First-principles data

1. MoRuCo4 (F-43m): GGA-PBEsol (remark: doubtful) density of states within about 0.2 eV of the Fermi level 1.577 states/eV per atom, largest spin moment on one atom 1.345 μB
2. La3IrNi2Pb3 (No. 189), (0001) biaxial strain, ε = -2.25%: LAK density of states within about 0.2 eV of the Fermi level 0.452 states/eV per atom
3. RuPtAgAl (No. 216): GGA-PBEsol density of states within about 0.2 eV of the Fermi level 1.136 states/eV per atom, mean Fermi velocity 2.433 10⁵ m/s, spin polarisation near the Fermi level -18.14 %, largest spin moment on one atom 0.481 μB
4. AuBiS (No. 1), in the CuBiS lattice: TM density of states within about 0.2 eV of the Fermi level 0.063 states/eV per atom
5. Au4Mn2Li3 (C2/m): r²SCAN density of states within about 0.2 eV of the Fermi level 0.344 states/eV per atom, spin polarisation near the Fermi level -24.54 %, largest spin moment on one atom 3.996 μB
6. CdSe2 (No. 225): r²SCAN density of states within about 0.2 eV of the Fermi level 0.724 states/eV per atom, mean Fermi velocity 7.381 10⁵ m/s
7. RuRhCo2Al4 (No. 139), (001) biaxial strain, ε = -0.75%: r²SCAN density of states within about 0.2 eV of the Fermi level 0.239 states/eV per atom, energy relative to the unstrained cell 1.811 meV/atom, mean in-plane stress, positive in tension -3.160 GPa
8. InGaSb2 (No. 123), [110] axis strained by +3%, remaining dimensions unchanged: r²SCAN density of states within about 0.2 eV of the Fermi level 0.576 states/eV per atom, mean Fermi velocity 8.520 10⁵ m/s, energy relative to the unstrained cell 7.873 meV/atom, uniaxial stress, positive in tension 2.820 GPa
9. PtAu5 (No. 10): r²SCAN density of states within about 0.2 eV of the Fermi level 0.301 states/eV per atom
10. Y3ZrRh4 (No. 123), (001) biaxial strain, ε = +1%: MS-B86bl (remark: doubtful: the k-mesh, or the interpolation on it, may be too coarse) density of states within about 0.2 eV of the Fermi level 0.552 states/eV per atom
11. In2Au2Sn3 (No. 139), [010] axis strained by +1.5%, remaining dimensions unchanged: r²SCAN density of states within about 0.2 eV of the Fermi level 0.398 states/eV per atom
12. Ta5Co (No. 123): LAK density of states within about 0.2 eV of the Fermi level 0.898 states/eV per atom
13. Sc3GeN (No. 221), at p = 3 GPa: r2SCAN+SOC density of states within about 0.2 eV of the Fermi level 0.543 states/eV per atom
14. ZrMo2C2 (No. 71): GGA-PBEsol density of states within about 0.2 eV of the Fermi level 0.599 states/eV per atom
15. HfMoSi3C5 (No. 156): r²SCAN (remark: doubtful: the average over energy may be far from the value at the Fermi level itself, and can even change the other way) density of states within about 0.2 eV of the Fermi level 0.344 states/eV per atom
16. BaYPdNiO5 (P4mm): GGA-PBEsol density of states within about 0.2 eV of the Fermi level 0.288 states/eV per atom